Formula & System & Method & Remark & Result \\
\hline
*(CH$_{3}$)$_{3}$CNH → *(CH$_{3}$)$_{3}$CN + *H over Mo(321) & - & rev-vdW-DF2 & this method missed its lab check & activation energy from the adsorbed reactant 0.85 eV \\
pseudomorphic Ru on bare ZrN(100) & - & RPBE & the same calculation in r2SCAN+rVV10 missed its lab check on wetting & ΔE per atom for adding monolayer 1 from unstrained bulk metal (< 0 for wetting) 1.53 eV; areal energy cost of depositing the first monolayer from the bulk metal (negative if favorable) 2.35 J/m2; E$_{b}$(1 ML) = (E$_{slab}$ + N E$_{atom}$ − E$_{ML}$/slab)/N 4.44 eV \\
diamond (C) & substitutional Nb, charge state +1, off-center Nb, free-carrier scattering neglected, defect concentration 1×10²⁰ cm⁻³ & r²SCAN + T-matrix and Boltzmann transport & this method missed its lab check on dopants that give free carriers & mean defect-induced phonon scattering rate at 4 THz 4.0 ns⁻¹; mean defect-induced phonon scattering rate at 6 THz 90 ns⁻¹; mean defect-induced phonon scattering rate at 8 THz 720 ns⁻¹; mean defect-induced phonon scattering rate at 12 THz 100 ns⁻¹; mean defect-induced phonon scattering rate at 16 THz 160 ns⁻¹; mean defect-induced phonon scattering rate at 24 THz 170 ns⁻¹ \\
a free-standing (001) film of 6 cation layers cut from polar orthorhombic (Pca21) ZrO2 & polar axis c, at +3% biaxial strain, with 1 × (OH⁻ added on the positive face and H⁺ added on the negative face) per 28 Å² cell & r²SCAN+rVV10 & not checked against measurements & mean Bader charge of the cations in cation layer 1 from the face the polarization points toward 2.64 e; mean Bader charge of the cations in cation layer 2 from the face the polarization points toward 2.68 e; mean Bader charge of the cations in cation layer 3 from the face the polarization points toward 2.68 e; mean Bader charge of the cations in cation layer 4 from the face the polarization points toward 2.68 e; mean Bader charge of the cations in cation layer 5 from the face the polarization points toward 2.67 e; mean Bader charge of the cations in cation layer 6 from the face the polarization points toward 2.63 e \\